Computed values

Formula	System	Method	Remark	Result
Ru (0001), bare	reaction RuCp2 → C10H9Ru* + H* (by C-H scission; RuCp2 = bis(cyclopentadienyl)ruthenium) at a full inhibitor layer of ethanol (bound by EtOH → C2H5O* + ½ H2; 5.7 per nm²), less one molecule per cell,, 1.57 nm² periodic slab model	rev-vdW-DF2//r²SCAN+rVV10	not checked against measurements; the inhibitors move aside, over an unknown barrier	reaction energy with the products still adsorbed, referenced to the separated reactants -0.03 eV
WO2Cl2 on the (110) surface of tungsten	-	detailed balance with unit sticking on optB88-vdW//rev-vdW-DF2	the same calculation in rev-vdW-DF2 missed its lab check on binding energies; a pose with a barely broken bond is lower; some starts fell apart, so it may be short-lived	lg(k_des/s⁻¹) at T = 200 °C -24.8; lg(k_des/s⁻¹) at T = 300 °C -17.4; lg(k_des/s⁻¹) at T = 400 °C -12.2